Within r2SCAN+rVV10 on rescaled rev-vdW-DF2 geometries, subsurface interstitial O under the stepped Rh(211) surface (1.4 O atoms/nm², most stable site 2.15 to 4.3 Å deep) (remark: the same calculation in rev-vdW-DF2 missed its lab check on pure metals; the slab may have a lower magnetic state) is found to have an O incorporation energy referenced to gaseous H₂O minus H₂ (negative means exothermic) of 3.26 eV and an energy relative to the adsorbed state O* of 3.30 eV.